Simulation summary

| Crystal | Symmetry | Case | Theory | Remark | E_surf [J/m²] |
|---|---|---|---|---|---|
| magnesium aluminum boride (MgAl2B6) | P6/mmm, No. 191 | (10-10) face, slab thickness = 13.6 Å | SevenNet-l3i5 (machine-learned potential) | - | 2.3 |
| ScRu4Sn6 | I-42m | (001) surface, 9.8 Å film | r2SCAN+D3(BJ) | - | 1.8 |
| Mg4Pd3Au intermetallic | R-3m, No. 166 | (11-20) face, slab thickness = 11.2 Å | LDA | doubtful: it includes the strain energy of another functional's geometry | 1.4 |
| Sc2CoGa intermetallic | Fm-3m, No. 225 | (110) face, slab thickness = 4.5 Å | HSE06 | not the ground state; doubtful: it includes the strain energy of another functional's geometry | 1.7 |
| TaW2Mo intermetallic | Fm-3m, No. 225 | (110) face, slab thickness = 6.7 Å | HSE06 | doubtful: it includes the strain energy of another functional's geometry | 3.6 |
| Cd2Mg2S3Se(010) surface | Cm, No. 8 | slab thickness = 10.3 Å | PBEsol | - | 0.5 |
| copper tin bismuth selenide (CuSnBiSe3) | P2_1/m, No. 11 | (010) face, slab thickness = 8.1 Å | BEEF-vdW | doubtful: it includes the strain energy of another functional's geometry | 0.2 |
| TiSiC2(110) surface | Pmc2_1, No. 26 | slab thickness = 11.4 Å | SCAN | doubtful: it includes the strain energy of another functional's geometry | 2.0 |
| B2 ThSe(110) surface | - | slab thickness = 5.1 Å | r2SCAN+SOC | - | 1.0 |
| Ca3Ni2Sn4 intermetallic | C2/m, No. 12 | (010) face, slab thickness = 4.6 Å | PBEsol | - | 0.9 |
| NaHS(11-20) surface | R3m, No. 160 | slab thickness = 11.1 Å | PBEsol | - | 0.3 |
| SrZn2F6 | P-31m | (11-20) surface, 8.0 Å film | PET-MAD-S 1.6 (machine-learned potential) | - | 0.6 |